GFN1-xTB (tight binding) predicts that Si$_{3}$GeSn$_{2}$ [I$\bar{4}$m2] (under an applied pressure of 1 GPa) has a cell volume per atom of 25.4 Å3/atom.
DFT (PBEsol) predicts that Fe$_{2}$MnNi$_{9}$ [Cmmm] has a calculated band gap of 0.00 eV.
DFT (PBEsol) gives CsCuCl3 [C2221] (-1% biaxial strain in the (001) plane) a cell length a of 7.161 Å, a b lattice parameter of 11.88 Å, a cell parameter along the c axis of 11.91 Å, a ρ of 3.970 g/cm³, a nearest-neighbor distance averaged over all atoms of 2.484 Å and a min. Cl–1NN distance of 2.209 Å.
DFT-LDA gives ordered Ge$_{0.75}$Si$_{1.25}$C [Pm] (under an applied pressure of 15 GPa) a cell volume per atom of 11.8 Å3/atom.